DFT results

The (100) surface of Ba(AsF6)(BF4) in Pnma (ending in 3 F over F, As and 3 F, from the bulk band edges) was studied in HSE06, where its ionisation energy equals 12.27 eV.

The (001) facet of Al$_{2}$AsP in I-42d (top layer a half-occupied layer of Al, then AsP, from the bulk band edges) was studied in r2SCAN, where its ionisation energy equals 5.65 eV.

Within HSE06, the (131) facet of Mg$_{3}$Hf$_{2}$ZrN$_{6}$ in C2/m (top layer Mg$_{3}$Hf$_{2}$ZrN$_{6}$, then Mg$_{3}$Hf$_{2}$ZrN$_{6}$, from the bulk band edges) is found to have an ionisation energy of 4.71 eV.

The (100) surface of BaCu3InS4 in Ama2 (ending in half a plane of Ba over S, from the bulk band edges) was studied in HSE06, where its ionisation energy equals 3.88 eV.